Calculated properties

| crystal | symmetry | system | method | remark | result |
|---|---|---|---|---|---|
| Mo1 Nb1 Ta1 W1 | I4/mmm | - | DFT-PBEsol | - | isotropic aggregate VP 5.137 km/s; transverse elastic wave velocity in the polycrystal 2.546 km/s; elastic Debye temperature θD 334.9 K |
| Au1 Ba1 Sn1 | P6₃/mmc | (11-20) biaxial strain, ε = +1.5% | PET-MAD-S 1.6 (machine-learned potential) | - | lowest zone-center optical phonon frequency (negative if imaginary) 41.65 cm-1 |
| Ge7STe6 | R-3m | - | DFT (r2SCAN) | - | volume per atom 26 Å^3/atom |
| As2 Cd1 | I4₁22 | [001] axis strained by +1.6%, remaining dimensions unchanged | DFT-PBEsol | - | strain energy per atom 1.725 meV/atom; uniaxial stress σ (positive in tension) 1.387 GPa |
| Ag2 Cd1 Ge1 Se1 Te3 | Cm | +1% uniaxial strain parallel to [100] | MACE-MPA-0 (machine-learned potential) | without LO-TO splitting | highest phonon wavenumber at q = 0 (without LO–TO splitting) 199 cm-1 |
| B1 Te1 | R-3m | - | PBEsol on HSE06 bands + spin-orbit coupling | - | mean mobility of electrons over crystal directions at 300 K 479.4 cm2/V·s; μe,ab (300 K) 621.5 cm2/V·s; electron mobility (∥ c, 300 K) 195.4 cm2/V·s; directionally averaged hole mobility at 300 K 567.2 cm2/V·s; hole mobility perpendicular to the c axis at 300 K 567.9 cm2/V·s; μh (∥ c, 300 K) 566.0 cm2/V·s |
| Ir1 La1 Si3 | I4mm | - | PET-OMat-S (machine-learned potential) | - | lowest zone-center optical phonon frequency (negative if imaginary) 111.5 cm-1 |
| TaNbAs4 | Cm | -3% uniaxial strain along [001] | MACE-MPA-0 (machine-learned potential) | without LO-TO splitting | highest phonon wavenumber at q = 0 (without LO–TO splitting) 265 cm-1 |
| TaPd2Ni | P4/mmm | -2.4% biaxial strain in the (001) plane | vdW-DF2 | - | lowest zone-center optical phonon frequency (negative if imaginary) 80.27 cm-1 |
| TaRuPtCu | Pmmm | - | DFT-PBEsol | - | resistivity ρ at 300 K 10 uOhm cm |
| Ag1 O3 Se1 | P2₁/m | - | hybrid DFT (HSE06) | - | lowest zone-center optical phonon frequency (negative if imaginary) -85.86 cm-1 |
| Bi1 Nb1 Os1 | F-43m | - | DFT-PBEsol | - | lowest zone-center optical phonon frequency (negative if imaginary) 161.2 cm-1; optical birefringence (extraordinary minus ordinary) 0.000 |
| N2 Nb1 Ta1 | Amm2 | - | DFT (LDA) | doubtful: it includes the strain energy of another functional's geometry | energy of mixing ΔE_mix (reference states: NbN and TaN, both in space group P63/mmc) -5.333 meV/atom |
| Mn2 S4 Sn1 | Cmmm | under +2.25% shear between [010] and [100] | hybrid DFT (HSE06) | - | calculated band gap Eg 1.5 eV |
| SnGeSi | P-3m1 | +3% biaxial strain in the (0001) plane | PET-OMAD-S (machine-learned potential) | - | strain energy per atom 16.25 meV/atom; mean in-plane stress (negative in compression) 3.254 GPa |
| Ac2 Lu2 S1 Te5 | Cm | - | r²SCANh | - | calculated minimum vertical band gap 1.498 eV |
| Au2 Ca1 Pt1 | P4/mmm | - | rev-vdW-DF2 | - | formation energy per atom -0.6 eV per atom |
| Al2 Ti1 | P6/mmm | - | PBEsol+DMFT | - | largest long-lived d-shell local moment in the paramagnetic state 0.314 Bohr magnetons; maximum instantaneous local moment of a d shell 1.690 Bohr magnetons; mass enhancement factor 1.241 |
| MgTe | Fm-3m | - | PET-OMAD-S+D3(BJ) (machine-learned potential) | - | κl,avg (300 K) 7.461 W/mK; average lattice thermal conductivity of the isotopically pure crystal at 300 K 7.709 W/mK |
| CoCN2 | P63/mmc | -3% biaxial strain in the (0001) plane, other dimensions held | hybrid DFT (HSE06) | - | lowest zone-center optical phonon frequency (negative if imaginary) 74.44 cm-1 |
| Au1 Pd1 Rh1 Zr1 | Pmmm | - | DFT-PBEsol | without LO-TO splitting | highest phonon wavenumber at q = 0 (without LO–TO splitting) 198 cm-1 |
| rhombohedral GeTe | - | - | HISS+SOC | - | calculated minimum vertical band gap 1.204 eV |
| Al1 Hg1 Ir1 Ti1 | F-43m | - | r²SCAN+D3(BJ)-ATM | - | formation energy per atom -0.4 eV per atom |
| Br4 Cl2 Hf1 Tl2 | C2/m | - | MVS | - | orientationally averaged effective hole mass (harmonic average) 0.845 m_0 |
| Mo2 Sb1 Sn3 | Fmm2 | - | hybrid DFT (HSE06) | without LO-TO splitting | highest phonon wavenumber at q = 0 (without LO–TO splitting) 236 cm-1 |
| As3 B7 P2 Sb2 | R3m | (11-20) biaxial strain, ε = +3.6% | PET-MAD-S 1.6 (machine-learned potential) | - | lowest zone-center optical phonon frequency (negative if imaginary) 62.46 cm-1 |
| Ag1 Ca2 Fe1 O6 | R-3 | - | DFT-PBEsol | - | calculated band gap Eg 0.0 eV |
| Ca1 I6 Mg2 | C2/m | - | r²SCAN+rVV10 | - | formation energy per atom -1.7 eV per atom |
| MgHg4Te5 | R3m | - | PET-MAD-S 1.6 (machine-learned potential) | - | formation energy per atom -0.4 eV per atom |
| In1 Ni1 | P6₃/mmc | - | DFT (r2SCAN) | - | cell parameter a 4.001 Å; c 4.998 Å; mass density 8.316 g/cc; average nearest-neighbour interatomic distance 2.563 Å; average distance from In to its 6 nearest neighbors 2.626 Å |
| Ca2 Cd1 Pt2 | Immm | - | DFT (r2SCAN) | - | formation energy per atom -0.9 eV per atom |
| CuAu-type InGaP₂ | - | +0.5% uniaxial strain parallel to [001] | GFN1-xTB (tight binding) | - | volume per atom 24 Å^3/atom |